When Ba2Bi2O5 in P4/mmm is calculated with TM, the formation energy per atom is -2.00 eV per atom. We ran r2SCAN+D3(BJ)-ATM on K2WO2F4 in C2/m and found that its formation energy per atom is -2.77 eV per atom. When Ga5AsSb4 in R3m is calculated with HSE06, the formation energy per atom is -0.27 eV per atom. We ran vdW-DF3-opt1 on Rb2LaBiSe4 in P2/m and found that its formation energy per atom is -1.33 eV per atom. When AgIn2Ga3S4Se4 in P2 is calculated with BLYP, the formation energy per atom is -0.60 eV per atom. We ran SCAN+rVV10 on AuInSn in F-43m and found that its formation energy per atom is -0.28 eV per atom. When Sc4N2SbTe in P-6m2 is calculated with SevenNet-0 (machine-learned potential), the formation energy per atom is -1.39 eV per atom. We ran MACE-MPA-0 (machine-learned potential) on Co5As in Cmmm and found that its formation energy per atom is -0.01 eV per atom. When BaPdInAl2 in I4mm is calculated with SG4, the formation energy per atom is -0.47 eV per atom. We ran PET-MAD-S 1.6 (machine-learned potential) on TaV5 in P-3m1 and found that its formation energy per atom is 0.02 eV per atom. When ZrHf2CuN in P4/mmm is calculated with r2SCAN+SOC, the formation energy per atom is -0.76 eV per atom. We ran PET-MAD-S 1.6 (machine-learned potential) on ordered Sn0.125Ge0.875 in P3m1 and found that its formation energy per atom is 0.04 eV per atom. When ordered Ba0.5Ca0.5Zn0.5Mg0.5 in F-43m is calculated with r²SCAN, the formation energy per atom is -0.06 eV per atom. When NiAs-type cobalt(II) sulfide in P63/mmc is calculated with PBEsol, the formation energy per atom is -0.43 eV per atom. When it is measured, the formation enthalpy is -20.2 kcal/mol (298 K). We ran r2SCAN-L on Zr4CN3 in P-3m1 and found that its formation energy per atom is -1.59 eV per atom. We ran optB88-vdW on ScAl5N6 in P3m1 (remark: doubtful: it includes the strain energy of another functional's geometry) and found that its formation energy per atom is -1.82 eV per atom.